Calculated properties

crystal, space group, case, theory, remark, result
monoclinic ordered Mg0.5Zn0.5Cl2, #12, -, PBE+D3(BJ), -, ε(0) 7.3
tetragonal AlBN2, #115, biaxially strained by +2% in the (100) plane, GGA-PBEsol, -, electron effective mass 0.42 m_e
orthorhombic S8VW3, #25, uniaxially strained by +0.8% along [100], PBE+D3(BJ), -, cell volume per atom 17.2 Å³/atom
TaW6, I4/mmm, "+1.5% biaxial strain in the (001) plane, other dimensions held", GGA-PBE, doubtful, "near-Fermi-level density of states (DOS, window half-width ≈ 0.2 eV) 0.360 states/eV per atom"
monoclinic AlIn2N4Y, #8, -, RPBE, -, computed energy band gap 0.74 eV
trigonal Ge11Sn, #156, -, GFN1-xTB (tight binding), -, K_0 68 GPa
NaPO3, R-3c, -3% biaxial strain in the (0001) plane, GGA-PBE, -, strain energy per atom 6.571 meV/atom; mean in-plane stress (negative in compression) -2.349 GPa
monoclinic Fe2NiPt, #10, -, GGA-PBE, -, "near-Fermi-level density of states (DOS, window half-width ≈ 0.2 eV) 0.830 states/eV per atom; mean Fermi velocity ⟨v_F⟩ 3.220 10⁵ m/s; DOS spin polarization near E_F -54.41 %; largest atomic spin magnetic moment 2.829 μ_B"
orthorhombic Hf2NbO8Ti, #35, -, GGA-PBE, -, net magnetization 0.08 μB per atom
orthorhombic AgMo, #65, "[001] axis strained by +2%, remaining dimensions unchanged", GGA-PBEsol, doubtful, mean Fermi velocity ⟨v_F⟩ 4.926 10⁵ m/s
orthorhombic BaMgO6Ti2, #25, -, GGA-PBE, -, E_form -2.96 eV atom⁻¹
trigonal CNb2, #164, under 12 GPa pressure, CHGNet 0.3.0 (machine-learned potential), -, cell volume per atom 13.6 Å³/atom
tetragonal Al5CoRh4, #83, -, PET-OMat-S (machine-learned potential), -, K_0 186 GPa
hexagonal ordered W0.5Mo0.5Te2, #187, biaxially strained by -1.5% in the (0001) plane, rev-vdW-DF2, -, computed lowest direct bandgap 1.050 eV
orthorhombic BaCrF5, #19, -, PBE+U, -, E_form -3.60 eV atom⁻¹
cubic BiFeTe3, #221, -, GGA-PBE, -, "ρ 7.857 g cm⁻³; ⟨d_NN⟩ 2.790 Å; unit-cell parameter a 5.153 Å; ⟨d_NN⟩ (Bi site, 12-fold coordination) 3.644 Å"
rhombohedral Ba3IrMn2O9, #160, biaxially strained by -3% in the (0001) plane, MACE-MPA-0 (machine-learned potential), -, strain energy per atom 15.38 meV/atom; mean in-plane stress (negative in compression) -6.119 GPa
trigonal ordered MoS0.5SeTe0.5, #156, biaxially strained by +1.5% in the (0001) plane, GW (G₀W₀@LDA), doubtful, computed lowest direct bandgap 1.691 eV
CsRbSr2I6, P4/mmm, at 4 GPa, GGA-PBEsol, -, computed lowest direct bandgap 3.774 eV
orthorhombic ordered Sn0.5Si0.5O2, #47, -, HSE06@PBE, -, computed energy band gap 3.28 eV
hexagonal N3V2W, #190, -, PET-OMAD-S (machine-learned potential), without LO-TO splitting, highest optical phonon frequency at Γ 695 cm⁻¹
hexagonal BHf6SiSn, #174, -, GGA-PBEsol, -, "near-Fermi-level density of states (DOS, window half-width ≈ 0.2 eV) 0.511 states/eV per atom"
FePdCo2, I4/mmm, +2.4% biaxial strain in the (001) plane, CHGNet 0.3.0 (machine-learned potential), -, strain energy per atom 1.043 meV/atom; mean in-plane stress (negative in compression) 0.591 GPa
trigonal ordered In0.5Al0.5YN2, #156, "P3m1 ordered phase, 40% dissimilar pairs", GGA-PBEsol, -, cell volume per atom 15.4 Å³/atom